Computed values

| crystal | case | theory | remark | (+2/+1) charge transition level below the CBM [eV] | (+1/0) charge transition level below the CBM [eV] | (+2/+1) charge transition level above the VBM [eV] | (+1/0) charge transition level above the VBM [eV] |
|---|---|---|---|---|---|---|---|
| self-trapped holes (a peroxide at charge +2) in amorphous InGaZnO4 of low density (5.53 g/cm³) | on atoms within a few Å of an O site at the top of the valence band, originally bonded to Ga at 1.84 Å, Zn at 1.87 Å, Zn at 1.91 Å | HSE06 | a learned potential made the glass; not checked against measurements, and a related check on crystals missed; a single hole may be bound too weakly; one site in one model | 1.49 | 1.94 | 1.12 | 0.67 |